Cs2SiF6 (Fm-3m), Ga substituting for Si, 1 in 4 by r²SCAN -> lattice constant a 8.895 Å, mean distance from the doped site to its 6 nearest neighbours 1.896 Å, change in volume per atom 1.046 %
PtRuNb14 (Cmmm) by r²SCAN -> lattice constant a 6.553 Å, lattice constant b 9.315 Å, lattice constant c 9.149 Å
PtHf2Se4Te2, Sb_Te (next to 2 Hf and 1 Pt) in a sheet, substituted fraction x = 1/10 by r²SCAN -> lattice constant a 3.788 Å, lattice constant b 19.43 Å, height between the outermost atoms 3.526 Å, mean distance from the doped site to its 3 nearest neighbours 2.901 Å, change in area per atom -0.850 %
Cu3BaO4 (Cmmm), Sn_Cu (site 2 of 2), substituted fraction x = 1/12 by r²SCAN (remark: doubtful) -> lattice constant a 5.523 Å, lattice constant b 11.01 Å, lattice constant c 4.008 Å, mean distance from the doped site to its 4 nearest neighbours 2.171 Å, change in volume per atom 1.914 %
Sn3Ir4La2Sb (C222), Gd_La, substituted fraction x = 1/6 by GGA-PBEsol -> lattice constant a 6.326 Å, lattice constant b 6.334 Å, lattice constant c 10.68 Å, mean distance from the doped site to its 16 nearest neighbours 3.438 Å, change in volume per atom -0.484 %
GaRuSr, (101)-oriented slab, ca. 8 Å thick, in the ordered crystal's own setting by GGA-PBEsol -> lattice constant a 4.544 Å, lattice constant b 8.110 Å, mean distance to the nearest neighbour 2.602 Å, height between the outermost atoms 6.619 Å
zinc metasilicate ilmenite, Se_Si, substituted fraction x = 1/14 by r²SCAN -> lattice constant a 4.790 Å, lattice constant c 13.79 Å, mean distance from the doped site to its 6 nearest neighbours 2.011 Å, change in volume per atom 1.933 %
In2PdLa, (001)-oriented slab, slab thickness of about 11 Å by GGA-PBEsol -> lattice constant a 4.641 Å, lattice constant b 10.62 Å, mean distance to the nearest neighbour 2.854 Å, height between the outermost atoms 10.19 Å